According to DD-r2SCANH, cubic bismuth stannate (under biaxial strain of -1% in the (110) plane) has a theoretical electronic band gap of 4.27 eV. Experimentally, unstrained Bi2Sn2O7 (phase not stated) has an optical gap of 2.75 eV (Tauc plot, hydrothermal powder, UV-vis diffuse reflectance). At the rVV10 level, C32H30O8S2 (P-1, No. 2) (1.5 GPa) shows a theoretical electronic band gap of 0.68 eV. At the DFT-HSE06 level, In2NBi (P3m1, No. 156) (lattice fixed to that of In2NSb) shows a theoretical electronic band gap of 0.00 eV. According to SCAN+rVV10, Al3CuAs2S2 (P-4m2, No. 115) has a theoretical electronic band gap of 1.58 eV. According to vdW-DF3-opt1, η-Sn4Au (Ccce, No. 68) (+3% shear, axes [010] and [001]) has a theoretical electronic band gap of 0.00 eV. According to N12, NbP2 (C2/m) (+3% biaxial strain in the (001) plane) has a theoretical electronic band gap of 0.00 eV. At the LDA+SOC level, MnCd3S3Se (P4/mmm, No. 123) (remark: not the ground state) shows a theoretical electronic band gap of 0.00 eV. At the rev-vdW-DF2 level, SbPOCl8 (Pnma) (at 1 GPa) shows a theoretical electronic band gap of 1.87 eV. At the MS0 level, ordered Ba0.25Ca0.75S (P4/mmm, No. 123) (lattice fixed to that of BaSr3S4) shows a theoretical electronic band gap of 3.05 eV. According to DFT-r2SCAN, Pt3W (P63/mmc, No. 194) (lattice fixed to that of WRh3) has a theoretical electronic band gap of 0.00 eV. At the rev-vdW-DF2 level, mercurous azide (P21/c, No. 14) shows a theoretical electronic band gap of 2.06 eV. According to evGW0@PBEsol, ordered TlBr0.8I0.2 (C2/m, No. 12) (under biaxial strain of -1.5% in the (001) plane) has a theoretical electronic band gap of 3.01 eV. At the DFT (LDA) level, β-acetonitrile (C2H3N) (ε_[010] = +4.5%, uniaxial) shows a theoretical electronic band gap of 6.35 eV. According to r2SCAN0, ordered Zr0.75Ti0.25S2 (R-3m, No. 166) (4 GPa) has a theoretical electronic band gap of 1.65 eV. At the r2SCAN0 level, C5FeO5 (C2/c, No. 15) (3 GPa) shows a theoretical electronic band gap of 5.68 eV. At the HISS level, Mo5Nb2 (C2/m, No. 12) (under biaxial strain of +1.5% in the (001) plane) shows a theoretical electronic band gap of 0.00 eV.